Calculated properties

We ran r²SCAN+rVV10 on a loss peak (mostly the antisymmetric C-H stretch of CH3 bonded to Si) in the infrared difference spectrum (after less before, reacting groups only, field normal to the surface, 20 cm-1 line width) of the step O-SiMe3* + SiCl4 → O-SiCl3* + SiMe3Cl (earlier: SiMe3(NMe2) binds at O-H and loses NMe2 as HNMe2) on α-cristobalite SiO2(101) with a single-silanol density of 4.9 nm⁻² (1.6 nm² cell) (remark: such values missed their lab check in r2SCAN+rVV10; the product may have lower forms) and found that its harm. freq. is 3097 cm^-1.
When the band of the antisymmetric C-H stretch of CH3 bonded to two Zn (the lower in wavenumber of 2 such; one mode per cell) at the reacting site after the step AlMe2* → AlMe* + Me* (earlier: AlMe3 monomer dissociates at its bond to Me) on bare surface of amorphous InGaZnO4 (1.2 nm² cell) is calculated with rev-vdW-DF2 (remark: such values missed their lab check in r2SCAN+rVV10; one small patch, and a learned potential made the glass; the product may have lower forms), the harm. freq. is 2953 cm^-1.
When the band of the Mo-O stretch of OH bonded to three Mo (one mode per cell) at the reacting site after the step H2O → OH* + H* (H2O dissociates at a bond to H) on Mo(110)-(2×1)-O with O in threefold hollows at half-monolayer coverage (1.1 nm² cell) is calculated with PBEsol (remark: such values missed their lab check in r2SCAN+rVV10; the product may have lower forms), the harm. freq. is 343 cm^-1.
When the band of the bend of CH bonded to two C and Ru (the 6th highest in wavenumber of 7 such; one mode per cell) at the reacting site after the step Ru(chd)(CO)3 → Ru(chd)(CO)2* + CO (chd = 1,3-cyclohexadiene) on (0001)-oriented α-Al2O3 with a hydroxylated surface (15.3 bridging OH sites/nm²) (1.4 nm² cell) is calculated with rev-vdW-DF2 (remark: such values missed their lab check in r2SCAN+rVV10; the product may have lower forms), the harm. freq. is 895 cm^-1.
When the nitrogen–silicon complex (N_O–Si_La) in hexagonal La2O3 (space group P-3m1, no. 164) (charge 0, at a 4-fold site of O, C1 but nearly Cs symmetry, local vibrational mode: the highest of 5, mainly a stretch of Si-N) is calculated with RPBE at r²SCAN's lattice (remark: its lab check passed, but had no case like this), the harm. freq. is 848 cm^-1.
When the band of the symmetric N-H stretch of weakly hydrogen-bonded NH2 bonded to Hf and Si (the lower in wavenumber of 2 such; one mode per cell) at the reacting site after the step N-HfCl2(NH2)* + NH3 → N-HfCl(NH2)2* + HCl (earlier: HfCl4 binds at N-H and loses Cl as HCl, then NH3 replaces the grafted group's Cl with NH2, releasing HCl) on β-phase Si3N4 (0001) surface with areal densities of 6.0 NH2/nm² and 6.0 NH/nm² (1.5 nm² cell) is calculated with r²SCAN+rVV10 (remark: such values missed their lab check in r2SCAN+rVV10; the product may have lower forms), the harm. freq. is 3388 cm^-1 and the harmonic freq. (deuterated, H → D) is 2457 cm^-1.
When the band of the torsion of OH bonded to Hf (one mode per cell) at the reacting site before the step O-H* + ZrCl4 → O-ZrCl3* + HCl on hydroxylated (-111) face of monoclinic-phase HfO2 with singly coordinated OH at 2.3 nm⁻² and bridging OH at 2.3 nm⁻² (1.3 nm² cell) is calculated with r²SCAN+rVV10 (remark: such values missed their lab check in r2SCAN+rVV10), the harm. freq. is 534 cm^-1 and the harmonic freq. (deuterated, H → D) is 403 cm^-1.
When the band of the Hf-Cl stretch of Cl bonded to Hf and Ir (one mode per cell) at the reacting site after the step HfCl4 → HfCl3* + Cl* on bare iridium (111) substrate (1.0 nm² cell) is calculated with PBEsol (remark: such values missed their lab check in r2SCAN+rVV10; the product may have lower forms), the harm. freq. is 315 cm^-1.
When the band of the Sn-O stretch of O bonded to Hf and two Sn (mixed with the skeletal bend at Hf bonded to three Cl and three O; skeletal bend at Sn bonded to six O; one mode per cell) at the reacting site after the step HfCl4 → HfCl3* + Cl* on bare rutile SnO2(110) (1.3 nm² cell) is calculated with PBEsol (remark: such values missed their lab check in r2SCAN+rVV10; the product may have lower forms; less sure, as it couples to atoms that were held), the harm. freq. is 458 cm^-1.
When the gallium–magnesium complex (Ga_Si–Mg_Si) in 4H-CSi (4H polytype, charge 0, Cs symmetry, local vibrational mode: the 2nd highest of 3, mostly of atoms other than the defect's Mg, in a phonon gap) is calculated with r²SCAN (remark: its lab check passed, but had no case like this), the harm. freq. is 652 cm^-1 and the vibrational frequency in the harmonic approximation with magnesium-26 rather than magnesium-24 in the defect center is 652 cm^-1.
We ran r²SCAN+rVV10 on the band of the C-H stretch of CH2 bonded to three Ru (the lower in wavenumber of 2 such; one mode per cell) at the reacting site after the step Me* → CH2* + H* (earlier: Me is adsorbed alone) on bare ruthenium (0001) substrate (1.0 nm² cell) (remark: such values missed their lab check in r2SCAN+rVV10; the product may have lower forms) and found that its harm. freq. is 1961 cm^-1, its anharmonic frequency (Morse estimate) is 1825 cm^-1 and its harmonic freq. (deuterated, H → D) is 1429 cm^-1.
When the oxygen–tin complex (O_C–Sn_C) in cubic diamond (C) (charge -1, C1 symmetry, local vibrational mode: the only one, mainly a stretch of C-O) is calculated with HSE06 at r²SCAN's lattice, the harm. freq. is 1535 cm^-1.
When the band of the torsion of NH2 bonded to Al (mixed with the wag of NH2 bonded to Al; one mode per cell) at the reacting site after the step N-H* + N-Hf(NH2)3* → (N)2Hf(NH2)2* + NH3 (earlier: HfCl4 binds at N-H and loses Cl as HCl, then NH3 replaces the grafted group's Cl with NH2, releasing HCl (three times)) on AlN(10-10) with all Al on-top sites singly occupied by NH2 and all N on-top sites by H (0.9 nm² cell) is calculated with PBEsol (remark: the product may have lower forms; less sure, as it couples to atoms that were held), the harm. freq. is 605 cm^-1.
When the oxygen–hydrogen complex (O_Se–H_i) in 2H-Se2W (2H polytype, at the measured lattice, charge 0, C3v symmetry, local vibrational mode: the 2nd highest of 4, a bend or wag of H across its bond to O, 2-fold degenerate) is calculated with PBEsol, the ω_harm (72-site cell, 1 k-point) is 741 cm^-1.
When interstitial P in zinc-blende InP (space group F-43m) (charge -1, C2 symmetry, further mode above the host's phonon bands: the 3rd highest of 3, largest on a P with 4 In as neighbours) is calculated with r²SCAN (remark: may depend on the cell's size and k-points), the harm. freq. is 351 cm^-1.
When a hydrogen interstitial defect (H_i) in c-AsB (charge -1, C3v symmetry, local vibrational mode: the highest of 4, mainly a stretch of B-H) is calculated with PBEsol at r²SCAN's lattice, the ω_harm (64-site cell, 1 k-point) is 2171 cm^-1.